Simulation summary

PBEsol ΔSCF on r2SCAN+rVV10 geometries predicts that a C atom (bonded to O and 2 C; one of 2 alike) of intact adsorbed acetylacetone (enol) on clean Cu(111) (coverage 1.14 per nm²) (remark: not checked against measurements) has a core-level C 1s binding-energy shift (relative to C bonded to O and 2 C in gaseous Hacac, C-O 1.25 Å, C-C 1.43 to 1.50 Å, after adding the adsorbate-free surface's work function) of -2.09 eV.